Computed values

Cl⁺ fragment ion production via e⁻ + SiCl2(NCO) → SiCl(NCO) + Cl⁺ + 2e⁻ in the gas phase; r2SCAN-D4//ωB97X-D3(BJ) (remark: not checked against measurements); thermochemical threshold at 0 K 16.20 eV
NbGe2 (P6222), r2SCAN structure; r2SCAN + Boltzmann transport with a constant relaxation time (remark: this method missed its lab check on Hall coefficients for a constant mean free path); ordinary low-field Hall coefficient RH for B ∥ a at 295 K (negative for electrons) 1.72 ×10⁻¹⁰ m³/C; ordinary part of the weak-field Hall coefficient at 295 K for H//c (RH < 0 if electron-like) 0.706 ×10⁻¹⁰ m³/C; orientationally averaged weak-field ordinary Hall coefficient at 295 K 1.38 ×10⁻¹⁰ m³/C
NH2/NH-terminated β-Si3N4(0001) (6.0 NH2 nm⁻², 6.0 NH nm⁻²), reaction N-H* + N-HfCl3* → (N)2HfCl2* + HCl (later ligand exchange; following N-H* + HfCl4 → N-HfCl3* + HCl; the grafted Hf is bonded to one N and three NH2 of the surface), 1.50 nm² cell; transition-state theory on rev-vdW-DF2//r2SCAN+rVV10 (remark: r2SCAN+rVV10 missed its lab check on barriers; the products lie above the transition state); log10 of the rate constant in s⁻¹ at 100 °C 0.3; log10 of the rate constant in s⁻¹ at 200 °C 3.3; log10 of the rate constant in s⁻¹ at 300 °C 5.2; log10 of the rate constant in s⁻¹ at 400 °C 6.6
O vacancy in the near-interface region of amorphous HfO2 on a single MoS2 layer, 5.2 Å into the amorphous HfO2 from interface 1, at a site bonded to 4 Hf; HSE06+D3(BJ) (remark: one site in one model; one charge is only metastable; a nearby site is lower; a lower state of another sort isn't counted; not converged with the cell's size; a lower structure may be missing; this method missed its lab check; includes rebonding); configuration coordinate displacement ΔQ for the +2/0 transition 28.1 amu^½ Å
amorphous In-Ga-Zn oxide (In:Ga:Zn = 1:3:2), O atom (neighbours Ga at 1.85 Å (which has 4 O), Ga at 1.87 Å (3 O), In at 2.19 Å (5 O); 2.65 Å from the defect) at an O vacancy (charge +1; the missing O was bonded to 3 In and 1 Ga; nearest metals Ga at 1.8 Å, In at 2.4 Å, In at 2.5 Å, In at 2.6 Å and Zn at 3.0 Å); HSE06 on r2SCAN geometries (remark: a learned potential made the glass; this form is never the stable one in HSE06); s-orbital spin population in the atom's PAW sphere 0.008 electrons; p contribution to the atom's net spin in its projector augmented-wave (PAW) sphere 0.042 electrons
reaction in which Cl2 oxidizes the Si-Si bond of the silicon model cluster SiH2(SiH3)-SiH3 in water, 3 further explicit waters, etchant at 1 mol/L, one-step oxidation; ωB97M-V/C-PCM//B3LYP-D4 (remark: this method missed its lab check); Δ‡G at 25 °C (greatest increase from the reactants or any preceding local minimum) 106.2 kJ mol⁻¹; log10 of the Eyring rate constant per bond (s⁻¹) at 25 °C and 1 M etchant -5.8
orthorhombic titanium disilicide (Cmcm, no. 63), Ni substituting for Ti in an off-center position; r2SCAN + defect scattering theory (remark: not checked against measurements); direction-averaged residual resistivity per atomic percent in the dilute limit 102 μΩ cm per at.%; a-axis residual resistivity per atomic percent in the dilute limit 80.2 μΩ cm per at.%; dilute-limit defect resistivity per at.% for current along b 175 μΩ cm per at.%; dilute-limit defect resistivity per at.% for current along c 50.8 μΩ cm per at.%
amorphous solid TiN, melt-quenched; r2SCAN on PBEsol geometries (remark: one sample is partly crystalline; a learned potential made the glass); electronic DOS N(εF) per atom 0.42 states/(eV atom); energy above the Fm-3m crystal 0.426 eV/atom
the gas-phase dissociative ionization e⁻ + AlH2(NEtMe) → AlH(NEtMe) + H⁺ + 2 e⁻; CCSD(T)//ωB97X-D3(BJ) (remark: not checked against measurements); thermochemical threshold at 0 K 17.27 eV
reaction Ti(N(CH3)2)4* → Ti(CH3NCH2)(N(CH3)2)3* + H* on Si-terminated TiSi(210) (axes b < c < a); r2SCAN+rVV10//rev-vdW-DF2 (remark: this method puts whole depositions too far uphill); ΔrE for separately adsorbed species 0.04 eV
NH2/H-terminated Si(100)-(2×1) (one of each per dimer, all NH2 on the same side of the dimer row), Cl atom (in ClH2Si; bonded to Si) of reacted SiH2Cl2 (split into ClH4NSi (with NH2 from the slab, with no bond to the surface) and Cl (on Si)), coverage 0.85 per nm²; HSE06 ΔSCF on r2SCAN+rVV10 geometries (remark: its lab check passed, but had no case like this; other products may be lower); Cl 2p3/2 XPS peak position on a binding-energy scale zeroed at the adsorbate-free surface's vacuum level and calibrated with one measured line 203.94 eV
tetragonal polymorph of HfO2 (P42/nmc) with 6.25% of its cation sites taken by Al and 6.25% by Nb, clamped to the polar phase's (001) plane at +2% biaxial strain, in its own lowest orientation, one quasi-random Hf28Al2Nb2O64 cell; r²SCAN (remark: the same calculation in r2SCAN+rVV10 missed its lab check; the tetragonal cell is distorted, and is tetragonal only on average); average clamped static dielectric constant 22.5; ε⊥ at constant strain (4-fold axis in-plane) 25.5; smallest principal component of the clamped static dielectric tensor 16.6; intermediate principal static dielectric constant (strain-clamped) 22.9; highest principal component of the static clamped-strain permittivity 27.9
a-WO3 surface (4.1 OH nm⁻²) representing the native oxide of tungsten, reaction [C2H3O2]* + Ru(tmm)(CO)3 → [C2H3O2]Ru(tmm)(CO)2* + CO (Ru(tmm)(CO)3 = tricarbonyl(trimethylenemethane)ruthenium) at a full inhibitor layer of acetic acid (bound by AcOH + OH* → C2H3O2* + H2O; 3.4 per nm²), less one molecule per cell,, 1.46 nm² cell; optB88-vdW//r2SCAN+rVV10 (remark: not checked against measurements; one patch of a glass that a learned potential made); final-state energy with products adsorbed, relative to reactants at infinite separation 0.48 eV; reaction energy to the fully separated products, referenced to the separated reactants 0.83 eV
hexagonal lanthana, Bi_La center; HSE (remark: this charge state isn't settled); minimum Bi–O interatomic distance in charge state -4 2.41 angstrom; Bi displacement from the ideal lattice site, charge state -4 0.81 angstrom
cubic elemental silver (Fm-3m, no. 225), In-Pt complex formed by replacing two Ag atoms with one In and one Pt, 108-site supercell, 5.03 Å apart, on lattice sites 5.03 Å apart, sharing 2 host neighbours; r²SCAN; change in relaxation volume upon pair formation 0.4 Å3; maximum displacement d_max of the host atoms 0.04 angstrom; net Bader charge of indium 0.47 e; nearest In–Ag separation 2.92 angstrom; In off-site displacement 0.01 angstrom; net Bader charge of platinum -0.52 e
the gas-phase ion-pair formation e⁻ + IrCp(NCMe) → IrCp⁻ + MeCN⁺ + e⁻, NCMe: acetonitrile; PBE0-D3(BJ)//ωB97X-D3(BJ) (remark: not checked against measurements); thermochemical threshold at 0 K 12.58 eV
gas-phase adduct of RhCl3 with SiH4 preceding oxidative addition to form RhH(SiH3)Cl3, singlet; ωB97X-D3(BJ); Si–H separation for the bond that undergoes scission in the reaction 1.57 angstrom; Si-H MBO (bond broken on reaction) 0.54; Rh-Si bond distance (bond that forms during the reaction) 2.78 angstrom; Mayer bond order for the rhodium–silicon bond established in the course of the reaction 0.28; Rh-H bond distance (bond that forms during the reaction) 1.70 angstrom; Mayer bond order for the rhodium–hydrogen bond established in the course of the reaction 0.40
gaseous WH2F, name: fluorodihydridotungsten; ωB97M-V without VV10//ωB97X-D3(BJ) (remark: not checked against measurements); orientationally averaged static electronic polarizability 6.96 Å3
[Ce(NH2OH)(H2O)7]³⁺ in aqueous solution, dodecahedral, doublet, ligand bound by 1 O on N, protonated at amine N; ligand, in any protonation state: hydroxylamine; B3LYP-D4/C-PCM with 12 explicit outer waters; mean bond length from Ce to the ligand's O on N 2.424 Å; mean Ce–O(aqua) distance 2.597 angstrom; number of hydrogen bonds accepted from the solute by outer-shell water molecules 14; number of hydrogen bonds accepted from outer-sphere water molecules 4
bare W(110), tricarbonyl(trimethylenemethane)ruthenium adsorbed on a full inhibitor layer of acetic acid (bound by AcOH → C2H3O2* + ½ H2; 7.4 per nm²), 1.48 nm² cell; rev-vdW-DF2//r2SCAN+rVV10 (remark: not checked against measurements); energy of molecular adsorption, with negative values meaning bound -0.31 eV
gas-phase reaction InMe2(OMe) → InMe2 + OMe; r2SCAN-D4//PBE0-D3(BJ) (remark: not checked against measurements); bond dissociation enthalpy (BDE) at 298 K 307.3 kJ mol⁻¹
reactant complex of the gas-phase reaction Ru(cyclo[CHCHCHCHN])(EtCp) + Si(NH2)4 → Ru(EtCp)(NH2) + Si(NH2)3(cyclo[NCHCHCHCH]), singlet; second reactant: a molecular model of an amino group; surface modeled: silicon nitride; PW6B95-D3(BJ)//ωB97X-D3(BJ) (remark: not checked against measurements); H_rel (298 K, separated reactants as zero) -26.9 kJ mol⁻¹
tetragonal (P42/nmc) Hf0.5Zr0.5O2 with Sn on 6.25% of the cation sites, clamped to the polar phase's (111) plane at 0% biaxial strain, in its own lowest orientation, one quasi-random Hf15Zr15Sn2O64 cell; r²SCAN (remark: the same calculation in r2SCAN+rVV10 missed its lab check); average clamped static dielectric constant 59.0; static permittivity normal to the film at fixed strain, with its fourfold axis at about 55° to the film's normal 61.5; smallest principal component of the clamped static dielectric tensor 17.8; intermediate principal static dielectric constant (strain-clamped) 76.9; highest principal component of the static clamped-strain permittivity 82.4
gaseous Ba(OH), name: hydroxobarium; binary-encounter-Bethe (BEB) theory on Hartree-Fock orbitals with an ωB97M-V threshold (remark: not checked against measurements; too low, as an outer core shell is left out); electron-impact ionisation rate coefficient for Maxwellian electrons at kT = 2 eV 1e-14 m³/s; electron-impact ionisation rate coefficient for Maxwellian electrons at kT = 3 eV 2.7e-14 m³/s; electron-impact ionisation rate coefficient for Maxwellian electrons at kT = 5 eV 6.3e-14 m³/s; electron-impact ionisation rate coefficient for Maxwellian electrons at kT = 10 eV 1.4e-13 m³/s